DFT results

When Sc2InTe (R3m) is calculated with mBEEF, the electronic density of states near the Fermi level (within about 0.2 eV) is 0.753 states/eV per atom.